Computed values

When cubic SrCl2(111) on top of rhombohedral CsICl2(01-12), coincidence cell 2 is calculated with r2SCAN+rVV10, the interfacial work of separation is 0.198 J/m2, the minimum distance across the interface d_min is 3.06 Å and the interfacial dipole is 0.339 eV.
We ran r2SCAN+rVV10 with HSE06 band edges on fluorite CaF2(110) on top of orthorhombic Sr2Ta2O7(010) and found that its ΔE_v (film relative to the substrate) is -2.27 eV and its ΔE_c (film relative to the substrate) is 2.87 eV.
When rhombohedral GaF3(10-14) on top of tetragonal AlInAs2(112) [zincblende (110)] is calculated with r2SCAN+rVV10, the interfacial work of separation is 1.12 J/m2, the minimum distance across the interface d_min is 1.76 Å and the interfacial dipole is 2.24 eV.
We ran r2SCAN+rVV10 on zircon-type YVO4(100) on top of cubic PbTe(110) and found that its interfacial work of separation is 0.725 J/m2, its minimum distance across the interface d_min is 2.40 Å and its interfacial dipole is 0.101 eV.